Task: estimate the DFT-PBEsol result for orthorhombic LaNdPt6Rh4 (space group No. 71) (remark: doubtful).
Answer: energy of mixing from LaRh2Pt3 and NdRh2Pt3 in the Cmmm structure 7.053 meV/atom